Q: What does PBEsol give for magnesium cadmium chromium selenide (MgCdCr4Se8) (space group F-43m)?
A: The heat of formation is -0.59 eV atom⁻¹.

Q: What does r2SCAN give for a neutral H interstitial in Zr2CSi (space group Pmc21) (32-atom cell)?
A: The N(E) within ~0.4 eV of E_F is 0.298 states/eV per atom.

Task: estimate the PBE+D3(BJ) result for a (100)-oriented surface of gallium aluminum oxide (GaAlO3) (space group Pmn2_1) (7.7 Å film) (remark: doubtful: the cells may differ in a second way, such as a distortion that only some of them made, so their differences needn't come from the stated change).
Answer: VBM depth below vacuum 6.66 eV

Task: estimate the PBEsol result for Cu3Au-type MnPt3.
Answer: N(E) within ~0.2 eV of E_F 0.815 states/eV per atom, average Fermi velocity 4.066 10⁵ m/s, spin polarization near the Fermi level 29.48 % and max. atomic spin moment m_s 3.695 μ_B
Experimentally, it has an ordered moment of 3.64 μB (Cu3Au type, for Mn).

Q: What does r2SCAN give for θ-Al2Cu(100) (space group I4/mcm) (6.0 Å film)?
A: The WF is 4.61 eV.

Q: What does LDA give for zhangpeishanite (BaFCl)?
A: The electron effective mass is 0.56 mₑ.

Task: estimate the PBE result for Tl2As2TiS6(10-10) (space group P-3) (11.4 Å film).
Answer: conduction band minimum below the vacuum level 3.91 eV

Q: What does PBE0 give for scandium aluminum oxide (ScAlO3) (space group R3c)?
A: The computed E_g is 7.50 eV.

Task: estimate the LDA result for Pb at the Al position (Pb_Al) (site 3 of 4) in kyanite (Al2SiO5) (1 in 8) (remark: doubtful: it includes the strain energy of another functional's geometry).
Answer: energy of substitution 8.18 eV

Task: estimate the rev-vdW-DF2 result for Bi substituting for Se (site 3 of 3) in Ge4SSe3 (space group Pm) (16.7% Bi).
Answer: lattice constant a 4.247 Å, b-axis length 3.914 Å, length of lattice vector c 11.51 Å, average distance from the dopant site to its 3 nearest neighbors 2.899 Å and volume change per atom 4.718 %

Task: estimate the rev-vdW-DF2 result for SnGeSb4Te8 (space group C2/m).
Answer: average volume per atom 31.9 A^3/atom

Q: What does PBE give for PbSnSeTe(11-20) (space group R3m) (8.8 Å film) (remark: doubtful: it includes the strain energy of another functional's geometry)?
A: The specific surface energy is 0.21 J/m2.

Q: What does AM05 give for a neutral C-site vacancy (V_C) in CSi3 (space group P3m1) (36-atom cell, C-rich) (remark: doubtful: it includes the strain energy of another functional's geometry)?
A: The formation energy E_f is -2.23 eV.

Q: What does PBE0@PBE give for Mg3SSe2(11-20) (space group P3m1) (6.2 Å film)?
A: The VBM depth below vacuum is 6.98 eV.

Q: What does RPBE+D3 give for a neutral Te-site vacancy (V_Te) (3-fold site) in a sheet of Bi4Te3Se3 (20-atom cell) (remark: doubtful)?
A: The conduction band minimum below the vacuum level is 4.46 eV.

Task: estimate the PBEsol result for Cu5Zn2 intermetallic (space group C2/m).
Answer: N(E) within ~0.2 eV of E_F 0.267 states/eV per atom

Q: What does PBE+D3(BJ) give for a two-dimensional crystal of PbHfNP (space group R3m) (1 layer) (remark: doubtful)?
A: The WF is 4.71 eV.

Task: estimate the vdW-DF-cx result for cadmium zinc sulfide (CdZnS2) (space group R3m) (remark: doubtful: it includes the strain energy of another functional's geometry).
Answer: heat of formation -0.74 eV atom⁻¹

Q: What does PBEsol give for a (001)-oriented surface of neighborite (NaMgF3) (5.3 Å film)?
A: The computed E_g^dir is 5.655 eV.

Task: estimate the revPBE result for IrCoPd2As2 (space group Pmn21).
Answer: N(E) within ~0.4 eV of E_F 0.426 states/eV per atom

Task: estimate the r2SCAN result for copper aluminum indium fluoride (Cu2AlInF8) (space group Immm) (remark: doubtful).
Answer: N(E) within ~0.4 eV of E_F 0.175 states/eV per atom

Q: What does PBE give for Nb at the Mo position (Nb_Mo) in 2H-MoSe2 (under +3.6% of biaxial strain in the (0001) plane, 1 in 8) (remark: doubtful)?
A: The cell spin magnetic moment is 0.051 μ_B and the max. atomic spin moment m_s is 0.009 μ_B.

Task: estimate the LDA result for VPt3 (space group Pm-3m).
Answer: N(E) within ~0.2 eV of E_F 1.158 states/eV per atom, average Fermi velocity 2.522 10⁵ m/s, spin polarization near the Fermi level 74.04 % and max. atomic spin moment m_s 1.291 μ_B
Experiment gives VPt3 (phase not stated) an ordered moment of 1 μB (for V, 1.7 K, atomically ordered).

Q: What does MS2 give for V substituting for Nb in NbSi3C4 (space group P3m1) (1 in 4) (remark: doubtful: it includes the strain energy of another functional's geometry)?
A: The energy of substitution is -0.68 eV.